Computed values

orthorhombic ruthenium iridium oxide (RuIrO4) (Cmmm, #65), ε = +3% along [010], all other strain components zero / DFT (r2SCAN) (remark: doubtful) / ΔE vs. the undeformed cell: 13.73 meV per atom
tetragonal intermetallic Sc4ZrAu (P4/mmm, #123) / DFT (PBEsol) / softest optical mode frequency at q = 0 (negative if unstable): 56.40 cm^-1
trigonal Ti2Pt3S5Se5 (P3m1, #156) / HSE06+D3(BJ) (remark: doubtful: it includes the strain energy of another functional's geometry) / formation energy from the elements: -0.82 eV per atom
orthorhombic intermetallic PdLi4 (Immm, #71) / DFT (r2SCAN) / K0: 29 GPa
rhombohedral intermetallic Cu4Ag3In3Sn2 (R3m, #160) / PET-OMat-S (machine-learned potential) (remark: without LO-TO splitting) / ω_max(Γ): 181 cm^-1
CdI2-type SnSe2 / LDA (VWN) / calculated electronic band gap: 0.49 eV [observed: band gap 1.0 eV (CdI2 type (C6), indirect)]
NiPbBr6 (R-3) / PBEsol+SOC / calculated electronic band gap: 0.00 eV
ZrTl2Ga (I4/mmm) / HISS+SOC / calculated electronic band gap: 0.00 eV
tetragonal intermetallic Cr2Rh3 (I4/mmm, #139) / MACE-MPA-0 (machine-learned potential) / VRH shear modulus G: 117.9 GPa / Young's modulus E in the Hill approximation: 295.1 GPa / elastic tensor component C11: 369.2 GPa / elastic tensor component C12: 62.82 GPa / elastic tensor component C13: 145.7 GPa / elastic tensor component C33: 336.3 GPa
tetragonal Fr2AsOF5 (I4mm, #107), ε = -2.4% along [110], all other strain components zero / DFT (PBEsol) / CBM effective mass: 0.75 m_0
tetragonal intermetallic FeIr4Cd3 (P4/mmm, #123) / r2SCAN+SOC / magnetic moment: 0.55 μB per atom
tetragonal intermetallic HfPdCu (I4mm, #107), -1.5% biaxial strain parallel to (110) / DFT (r2SCAN) / lattice strain Δd/d0 of the (110) planes: 0.904 %
monoclinic Zn8S6TeSe (Pm, #6) / SevenNet-0 (machine-learned potential) / V/N: 21.7 Å^3/atom
trigonal WMo2S4Se2 (P3m1, #156) / DFT (LDA) / calculated smallest direct gap: 0.564 eV
ScRhPtSn (I-4m2), +1.5% biaxial strain in the (110) plane / DFT (PBEsol) / density of states within about 0.2 eV of the Fermi energy: 0.398 states/eV per atom / mean Fermi speed: 2.854 10⁵ m/s / ΔE vs. the undeformed cell: 7.721 meV per atom / average in-plane stress (σxx + σyy)/2 (tensile > 0): 5.043 GPa
Ti3Co4 (I4/mmm) / EAM (force field) / VRH shear modulus G: 42.60 GPa / Young's modulus E in the Hill approximation: 116.0 GPa / elastic tensor component C11: 154.5 GPa / elastic tensor component C12: 129.4 GPa / elastic tensor component C13: 131.3 GPa / elastic tensor component C33: 158.7 GPa
monoclinic strontium iridium indium oxide (Sr2IrInO6) (C2/m, #12), -0.75% biaxial strain parallel to (001) / hybrid DFT (HSE06) / magnetic moment: 0.20 μB per atom
monoclinic WPt2Se4Te2 (Cm, #8) / hybrid DFT (HSE06) / calculated electronic band gap: 0.00 eV
ZrNi2Ge (P63/mmc) / MS-PBEl (remark: doubtful: it includes the strain energy of another functional's geometry) / formation energy from the elements: -0.69 eV per atom
monoclinic Pb6S2SeTe3 (C2/m, #12), -0.75% biaxial strain parallel to (001) / DFT (r2SCAN) / longest Pb bond length in the first coordination shell: 3.251 Å / lattice strain Δd/d0 of the (001) planes: 0.775 %
BaMgYTaO6 (F-43m) / DFT (PBEsol) / softest optical mode frequency at q = 0 (negative if unstable): -279.5 cm^-1
orthorhombic intermetallic Ni3AgCuGa3 (Pmm2, #25), under 12 GPa / hybrid DFT (HSE06) / density of states within about 0.2 eV of the Fermi energy: 0.250 states/eV per atom
HfAu4Zn (C2/m) / GAM / formation energy from the elements: -0.19 eV per atom
Sc4PAsBi2 (P2/m), -1% biaxial strain in the (010) plane / hybrid DFT (HSE06) / calculated electronic band gap: 0.00 eV